First-principles data

1T-TiSe2 in P-3m1, Re substituting for Ti, 25% Re
functional: rev-vdW-DF2
density of states within about 0.4 eV of the Fermi level: 0.592 states/eV per atom